| Formula | Space group | System | Method | Remark | Result | measured |
|---|---|---|---|---|---|---|
| tetragonal BeS2Zn | I-42d | point defect V_Zn[0], Zn-rich | DFT (r2SCAN) | - | formation enthalpy 4.73 eV | - |
| trigonal AlMgSbTe | P3m1 | - | a fit to the RPA's screening (on r2SCAN's bands) | - | inverse screening length 1.10 Å⁻¹ | - |
| tetragonal Al8DyLi4 | I4/mmm | face: (0 0 1) | r2SCAN, with faces that a learned potential relaxed and DFT didn't | - | E_form of a 5 nm particle from MLFF-relaxed slabs not re-relaxed in DFT -0.071 eV per atom | - |
| hexagonal RaTe | P63/mmc | - | hybrid DFT (HSE06) | - | computed direct gap Eg^dir 2.78 eV; computed fundamental gap including spin–orbit effects 2.38 eV | - |
| rhombohedral HfI6Li2(0001) surface | R-3 | - | band alignment in G0W0 (on r2SCAN's bands) | - | IP (G0W0) 7.72 eV; EA (G0W0) 3.79 eV | - |
| monoclinic Cd2Cs2STe2(001) surface | C2/m | - | r2SCAN+rVV10 | - | specific surface energy 0.19 J/m^2 | - |
| hexagonal Hf9PbPdZn3 | P63/mmc | - | r2SCAN+rVV10 | - | heat of formation -0.11 eV per atom | - |
| hexagonal Ir3Ni | P63/mmc | - | DFT (r2SCAN) | - | heat of formation 0.09 eV per atom | - |
| orthorhombic Ni2Pd4Pt3 | Cmmm | - | DFT (r2SCAN) | - | atomic volume 14.2 Å³ per atom | - |
| SiSe2 | I-43m | - | DFT (r2SCAN) | - | ρ 3.14 g/cm^3; ΔE vs. competing phases 38 meV/atom; cohesive energy Ec 3.73 eV per atom | SiSe2 (Ibam): density = 3.65 g/cm³; SiSe2 (phase not stated): cohesive energy = 3.61 eV per atom (heats of formation) |
| Sc3Ti4WN8 | Cm | (20-1) surface, sites: 2 | RPA, on RPBE's structures | - | RPA adsorption energy of CO -1.14 eV | - |
| orthorhombic AsIrS | Pmn21 | - | DFT (r2SCAN) | - | bulk elastic modulus 173 GPa | - |
| Ba7CuFe8As16O44 | Amm2 | - | r2SCAN+U | - | magnetization M 0.00 μ_B/atom | - |
| monoclinic Al7As16CdGa7Pb | C2 | pair: Cd Ga | a learned potential | - | minimum ΔE_swap for one atom pair (MLIP energies and geometries, no DFT relaxation) -0.09 eV; MLIP energy of the most stable alternative ordering relative to the crystal (smallest cells, or any cell if clearly below the crystal, relaxed with the MLIP but not DFT) -2 meV/atom | - |
| monoclinic Cu13O7 | P2/c | - | r2SCAN+U+rVV10 | the magnetic order is undecided | largest atom-resolved magnetic moment 0.64 Bohr magnetons; magnetization 0.05 T; abs(P(EF)) 100 %; ferromagnetic stabilization energy relative to the lowest competing magnetic order 0.0 meV per magnetic atom | - |
| orthorhombic GeSe | Pmn21 | point defect V_Se[0] | r2SCAN+D4 | - | change in total supercell magnetisation on introducing a vacancy 0.00 Bohr magnetons | - |